DFT results

At the DFT (PBEsol) level, tantalum dissolved at low concentration in Si4Zr5 in #92 shows a heat of solution of Ta on Zr's site of -0.54 eV, a heat of solution of Ta on Zr's site at saturation of -0.12 eV and a change of volume by one atom of Ta on Zr's site of -6.0 Å³.